Within r²SCAN shifted to the HSE06 gap, Fe2 Sb2 Ta1 V1 in Pm is found to have a static refractive index n(0) of 5.11, a high-frequency relative permittivity of 26.1, a refractive index at 589 nm of 5.79, a birefringence in the long-wavelength limit of 0.139, a refractive-index anisotropy at 589 nm of 0.197 and an energy at which direct absorption first reaches 1 per micrometre of 0.67 eV.
Hf3 Mg1 Ni8 in R3m was studied in r²SCAN, where its 5d orbital population per Hf atom (occupied states) equals 3.2, its mean energy of the filled hafnium 5d states measured from the Fermi level equals -2.85 eV, its 3d orbital population per Ni atom (occupied states) equals 8.8 and its mean energy of the filled nickel 3d states measured from the Fermi level equals -2.22 eV.
Cs3NpCl8 in Cc was studied in r²SCAN+U, where its opposite-spin valence band edge below the VBM equals 0.02 eV and its spin splitting between the conduction band edges equals 1.39 eV.
Within r²SCAN, D024 TiPd3 in P6_3/mmc is found to have a free-carrier plasma energy without interband screening of 2.37 eV, an unscreened plasma energy (minimum over polarisation directions) of 2.29 eV, an energy of the lowest plasmon mode of 9.32 eV, an opaque-surface solar absorptance α_sol of 37 %, a visible light transmission (VLT) through a 10 nm film of 9 % and a width of the photon-energy range with hyperbolic dispersion of 0.00 eV.